Simulation summary

With HSE06, we obtain for O vacancy in TiSn3O8 (Immm) (site 8m at 0.24 0 0.19) (remark: further charges may be stable) an E(2+/0) - E_VBM of 2.67 eV and an E_CBM - E(2+/0) of 1.11 eV.

Calculations on N replacing Se in SrCaTeSe (R3m) with r²SCAN+rVV10 with HSE06 band edges (remark: further charges may be stable) yield an E(0/−) - E_VBM of 0.70 eV and an E_CBM - E(0/−) of 1.71 eV.

With HSE06, we obtain for Sr replacing Ag in AgZnPO4 (P21/c) an E(+/−) - E_VBM of 3.32 eV and an E_CBM - E(+/−) of 0.27 eV.

With HSE06, we obtain for Sm on Pb's site in Li8PbO6 (R-3) (remark: further charges may be stable; 4f levels left out) an E(+/0) - E_VBM of 0.55 eV, an E_CBM - E(+/0) of 3.53 eV, an E(0/−) - E_VBM of 0.79 eV and an E_CBM - E(0/−) of 3.30 eV.

Calculations on an Ag monovacancy in Ag2B2SeS3 (C2) with r²SCAN with HSE06 band edges yield an E(0/−) - E_VBM of 0.18 eV and an E_CBM - E(0/−) of 2.56 eV.

With DD-RSH-CAM, we obtain for Zr on Dy's site in Dy2ZnS4 (Pnma) (site 4a at 0 0 0) (remark: 4f levels left out) an E(+/0) - E_VBM of 2.74 eV, an E_CBM - E(+/0) of 1.11 eV, an E(0/−) - E_VBM of 3.57 eV and an E_CBM - E(0/−) of 0.29 eV.

Calculations on N replacing O in Sc(TeO3)F (Pnna) (site 8e at 0.05 0.16 0.35) with r²SCAN with HSE06 band edges yield an E(0/−) - E_VBM of 1.69 eV and an E_CBM - E(0/−) of 2.91 eV.

With r²SCAN with HSE06 band edges, we obtain for antisite K on the Zn sublattice in K3Zn2F7 (I4/mmm) (remark: further charges may be stable) an E(0/−) - E_VBM of 1.77 eV and an E_CBM - E(0/−) of 4.86 eV.